Calculated properties

compound	symmetry	case	theory	result	experiment
ordered Si₀.₅Ge₀.₅C	P4̄m2, #115	-	PBE	highest zone-centre vibration of the computed cell 776.0 cm⁻¹; energy of mixing from SiC and GeC in the F-43m structure 8.605 meV/atom	-
In3AsSb2	Imm2	(100) surface, 4.6 Å film	PBE	surface energy 0.3 J/m2	-
Hf3WO8	Cmmm	(010) surface, 6.9 Å film	PBE	surface energy 0.7 J/m2	-
InN	-	-	HSEsol	computed band gap 0.6 eV	band gap 0.7 eV (300 K, direct)
GeSb2Te4	R-3m	(10-11) surface, 11.0 Å film	PBEsol	work function 4.4 eV	-
L11 PtAg(101̄0)	-	4.1 Å film	PBE	surface energy 1.4 J/m2	-
CdIn(110)	P4/nmm, #129	6.7 Å film	PW91	surface energy 0.5 J/m2	-
ordered BaHf₀.₇₅Zr₀.₂₅S₃	P1̄, #2	-	r2SCAN	mean distance from Hf to its 6 nearest neighbours 2.525 Å	-